Calculated properties

Calculations on Sr2CoTeSe5 (I-4m2, tetragonal) with DFT (r2SCAN) yield an enthalpy of formation of -1.00 eV atom⁻¹. Calculations on NiBTe3 (P-3, trigonal) with r2SCAN+rVV10 yield an enthalpy of formation of -0.03 eV atom⁻¹.